First-principles data

r2SCAN gives Ca2ZnSi3 (Fmmm) a heat of formation of -0.5 eV/atom.